MACE-MPA-0+D3(BJ) (machine-learned potential) gives Cs2TiSe3 (Cmcm) a heat of formation of -1.30 eV/atom.

r2SCAN gives AgRb3Br2 (I4/mmm) a wavenumber of the lowest-lying optical phonon at the Brillouin zone centre (negative if imaginary) of 20.98 1/cm.

AK13 gives zinc blende CdTe a calculated band gap E_g of 1.85 eV. Experiment gives it a band gap of 1.56 eV (bulk).

LDA predicts that Ni2Nb (Cmcm) ((001) biaxial strain, ε = +0.8%) has a D(E) averaged from about 0.2 eV below to about 0.2 eV above E_F of 0.806 states/eV per atom.

BEEF-vdW gives GaScSe2Te (Imm2) a V/N of 27.2 Å^3/atom.

PBEsol gives Sn4O5 (I4/m) a density ρ of 6.444 g/cm^3, a ⟨d_NN⟩ of 2.227 Å, a unit-cell parameter a of 7.937 Å, a c-axis lattice parameter of 4.539 Å and an average distance from the O site to its first coordination shell of 2.364 Å.

HSE06 gives PdRb2H6 (Fm-3m) a calculated band gap E_g of 4.49 eV.

PBEsol gives Li5VO5 (C2/m) (remark: doubtful) a m_e* of 1.18 mₑ.

CAM-B3LYP predicts that LiNa3Cs2As2 (Pm) has a K_0 of 16 GPa.

PBEsol gives Zr5TiSi4 (P4/m) (remark: without LO-TO splitting) a highest-frequency Γ mode without LO–TO splitting of 421 1/cm.

GFN1-xTB (tight binding) predicts that In5P4Sb (Imm2) (remark: without LO-TO splitting) has a highest-frequency Γ mode without LO–TO splitting of 344 1/cm.

M11-L gives AgNaBr6 (R-3) a D(E) averaged from about 0.2 eV below to about 0.2 eV above E_F of 1.016 states/eV per atom.

PBEsol predicts that TiMgLi2Se4 (P2/m) has a V/N of 18.9 Å^3/atom.

r2SCAN+D3(BJ) gives TiSTe (R-3m) a heat of formation of -1.22 eV/atom.

HISS+SOC predicts that CaRhCu4 (F-43m) has a calculated band gap E_g of 0.00 eV.

r2SCAN predicts that rhombohedral FeLaO3 (uniaxial [0001] strain of -2%) has a unit-cell parameter a of 5.636 Å, a c-axis lattice parameter of 13.17 Å, a density ρ of 6.675 g/cm^3, a ⟨d_NN⟩ of 2.085 Å, a shortest Fe–neighbor distance in the first coordination shell of 2.006 Å and a longest Fe–neighbour distance in the first coordination sphere of 2.006 Å. As measured, unstrained FeLaO3 (perovskite, Pnma) has a density of 6.631 g/cm³ (from unit-cell volume).